Calculations on the (001) surface of SrCaSiO4 in P21/m (ending in Sr over O, from the bulk band edges) with r²SCAN yield a VBM depth below vacuum of 3.90 eV.
With r²SCAN+rVV10, we obtain for the (110) facet of GaAgGeSe4 in I-4 (AgGaSe2-terminated, with Se beneath, from the bulk band edges) a CBM depth below vacuum of 4.85 eV.